{"compound": "SiTe2 (10-10) contact on YTaO4 (010)", "method": "r²SCAN+rVV10 with HSE06 band edges", "remark": "this method failed a lab check: a barrier's change between two metals on one substrate", "electron barrier [eV]": 1.60, "hole barrier [eV]": 4.03}
{"compound": "Ge in place of Si at the interface of TiSi(010) on Si(110)", "system": "1.59×10¹⁴ per cm²", "method": "DFT (r2SCAN)", "remark": "an idealized interface; this method failed its lab check", "electron barrier [eV]": 0.29, "hole barrier [eV]": 0.49}
{"compound": "W(110) on AlF3(10−10) (rhombohedral trifluoride structure)", "method": "r²SCAN+rVV10 with HSE06 band edges", "electron barrier [eV]": 3.61}
{"compound": "AuAl2 (111)/single-layer WSe2 junction", "method": "r²SCAN+rVV10 with HSE06 band edges", "remark": "this method failed a lab check: a barrier's change between two contacts, against spectra", "electron barrier [eV]": 0.732, "hole barrier [eV]": 1.017}
{"compound": "LuRh2 (110) contact on HfSe3 (001)", "method": "r²SCAN+rVV10 with HSE06 band edges", "remark": "this method failed a lab check: a barrier's change between two metals on one substrate", "electron barrier [eV]": 0.01, "hole barrier [eV]": 0.81}
{"compound": "Ag/Si interface with Ag(111) ∥ Si(111)", "method": "hybrid DFT (HSE06)", "remark": "an idealized interface; the same calculation in r2SCAN failed its lab check", "electron barrier [eV]": 0.91, "hole barrier [eV]": 0.24}
{"compound": "Fe3Si on InAlAs2(001)", "method": "r²SCAN with HSE06 band edges", "remark": "this method failed a lab check: a barrier's change between two contacts on one III–V crystal; this method failed a lab check: a barrier's change between two nitrides or other such compounds on Si or Ge", "electron barrier [eV]": 0.45, "hole barrier [eV]": 0.91}
{"compound": "film of ErAu on ZnO (0001)", "method": "r²SCAN with HSE06 band edges", "remark": "this method failed its lab check; 4f levels left out", "electron barrier [eV]": 0.36, "hole barrier [eV]": 2.14}
{"compound": "Nb2GaC (0001) contact on KSmS2 (0001)", "method": "r²SCAN+rVV10 with HSE06 band edges", "remark": "this method failed a lab check: a barrier's change between two metals on one substrate; 4f levels left out", "electron barrier [eV]": 2.81, "hole barrier [eV]": 0.28}
{"compound": "substitutional Ir on the Ti site at the C49-TiSi2(131)/Si(111) interface", "system": "2D concentration of 1.3×10¹⁴ atoms per cm²", "method": "DFT (r2SCAN)", "remark": "another sort of site lies lower; an idealized interface; this method failed its lab check", "electron barrier [eV]": 0.56, "hole barrier [eV]": 0.22}
{"compound": "PtSi(001) contact to Si(001) with phosphorus substituted for silicon at the interface", "system": "2D concentration of 0.84×10¹⁴ atoms per cm²", "method": "hybrid DFT (HSE06)", "remark": "an idealized interface; the same calculation in r2SCAN failed its lab check", "electron barrier [eV]": 0.75, "hole barrier [eV]": 0.40}
{"compound": "Rh (100) contact on Si (100)", "method": "r²SCAN+rVV10 with HSE06 band edges", "remark": "this method failed a lab check: a barrier's change between two metals on one substrate", "electron barrier [eV]": 0.58, "hole barrier [eV]": 0.54, "observed": "Rh on Si: Schottky barrier for electrons = 0.72 eV (300 K, n-type)"}
{"compound": "I4/m Zr5Te4(110) on P42/mmc PtS(110)", "method": "r²SCAN+rVV10 with HSE06 band edges", "remark": "this method failed a lab check: a barrier's change between two metals on one substrate", "electron barrier [eV]": 0.68, "hole barrier [eV]": 0.88}
{"compound": "a-Nd0.7Y0.3O1.5/4H-SiC heterojunction", "method": "r²SCAN with hybrid band edges", "remark": "a learned potential made the glass; this method failed a lab check: barrier for electrons; 4f levels left out", "electron barrier [eV]": -0.101}
{"compound": "monolayer WS2 on Ti3C2Cl2", "method": "r²SCAN+rVV10 with HSE06 band edges", "remark": "this method failed a lab check: a barrier's change between two contacts, against spectra", "electron barrier [eV]": 0.835, "hole barrier [eV]": 1.231}
{"compound": "film of CaGe on SiGe (001)", "method": "r²SCAN with HSE06 band edges", "electron barrier [eV]": 0.71, "hole barrier [eV]": 0.33}
{"compound": "film of AuIn2 on 6H-SiC (0001)", "method": "r²SCAN with HSE06 band edges", "remark": "this method failed its lab check", "electron barrier [eV]": 1.15, "hole barrier [eV]": 1.76}
{"compound": "S on the shared Ge/Si sublattice at the interface of NiSi0.5Ge0.5(010) with Si0.5Ge0.5(001)", "system": "2D concentration of 1.62×10¹⁴ atoms per cm²", "method": "hybrid DFT (HSE06)", "remark": "a lone dopant may differ; an idealized interface; the same calculation in r2SCAN failed its lab check", "electron barrier [eV]": 0.72, "hole barrier [eV]": 0.20}
{"compound": "I41md NbP(001) on Pnma GeS(001)", "method": "r²SCAN+rVV10 with HSE06 band edges", "remark": "this method failed a lab check: a barrier's change between two metals on one substrate", "electron barrier [eV]": 1.12, "hole barrier [eV]": 0.57}
{"compound": "a-Be2Ga2O5/InP heterojunction", "method": "r²SCAN with hybrid band edges", "remark": "a learned potential made the glass; this method failed its lab check", "electron barrier [eV]": 1.495, "hole barrier [eV]": 3.135}
{"compound": "I4/mmm WSi2(001) on I4/mmm Na4OI2(001)", "method": "r²SCAN+rVV10 with HSE06 band edges", "remark": "this method failed a lab check: a barrier's change between two metals on one substrate", "electron barrier [eV]": 1.89, "hole barrier [eV]": 1.83}
{"compound": "Re on GaSb(110)", "method": "r²SCAN with HSE06 band edges", "remark": "this method failed a lab check: a barrier's change between two contacts on one III–V crystal; this method failed a lab check: a barrier's change between two nitrides or other such compounds on Si or Ge", "electron barrier [eV]": 0.28, "hole barrier [eV]": 0.26}
{"compound": "P63/mmc MnSb(10-10) on R3m BaTiO3(11-20)", "method": "r²SCAN+rVV10 with HSE06 band edges", "remark": "this method failed a lab check: a barrier's change between two metals on one substrate", "electron barrier [eV]": 0.24, "hole barrier [eV]": 3.43}
{"compound": "Zr5Si3 on Si(001), with segregated Ir", "method": "r²SCAN with HSE06 band edges", "remark": "this method failed its lab check", "electron barrier [eV]": 0.39, "hole barrier [eV]": 0.72}